Simulation summary

- Ga₂AlB₂As₅ [Cm, monoclinic], ε_biax = +0.5% in the (010) plane: PBEsol (remark: doubtful: the gap is so narrow that the bands may be inverted) conduction-band effective mass 0.32 m_e
- Sn₂PtS₆ [P-3m1, trigonal]: HSE06+D3(BJ) conduction-band effective mass 0.42 m_e
- yttrium orthotantalate [Cmc2₁, orthorhombic], ε_[001] = +1.5%, uniaxial: r²SCAN conduction-band effective mass 1.54 m_e
- Cs₄KCuO₂S [P4/mmm, tetragonal]: r²SCAN conduction-band effective mass 0.57 m_e
- CsAlS₂ [C2/c, monoclinic], -2.25% strain along the [010] axis, no transverse cell relaxation: HSE06 conduction-band effective mass 0.33 m_e
- BiGaO₂S [P4mm, tetragonal]: MS1 conduction-band effective mass 0.32 m_e
- Ag₂MgSnSe₂Te₂ [C2, monoclinic]: r²SCAN conduction-band effective mass 0.09 m_e
- Ge₄H₈N₂S₂ [C2/c, monoclinic]: HSE06 conduction-band effective mass 0.60 m_e